{"compound": "ordered YTe0.5S0.5", "space_group": "R-3m", "method": "vdW-DF3-opt1", "average DOS within approximately ±0.2 eV of the Fermi level [states/eV per atom]": 0.366, "mean magnitude of the group velocity on the Fermi surface [10⁵ m/s]": 3.828}
{"compound": "D03 Mn3Ge", "lab value": "Mn3Ge (D0_19, P63/mmc): ordered moment 2.4 μB (for Mn, 77 K, composition Mn3.4Ge)", "method": "DFT (r2SCAN)", "average DOS within approximately ±0.2 eV of the Fermi level [states/eV per atom]": 0.540, "mean magnitude of the group velocity on the Fermi surface [10⁵ m/s]": 3.092, "degree of spin polarisation around E_F [%]": 46.08, "largest local spin magnetic moment μ_spin [μ_B]": 3.306}
{"compound": "BaZnSi", "space_group": "P63/mmc", "system": "+2.4% biaxial strain in the (10-10) plane, other dimensions held", "method": "AM05", "average DOS within approximately ±0.2 eV of the Fermi level [states/eV per atom]": 0.304}
{"compound": "TiNb6In", "space_group": "Amm2", "method": "DFT (r2SCAN)", "average DOS within approximately ±0.2 eV of the Fermi level [states/eV per atom]": 0.904}